DFT results

Crystal; Symmetry; Case; Method; Average nearest-neighbor outward relaxation at the defect site [Å]; Largest atomic shift in the host crystal [Å]
MgZnO2; P-4m2; neutral magnesium-on-zinc antisite defect (MgZn), supercell of 32 atoms; GGA-PBEsol; -0.011; 0.020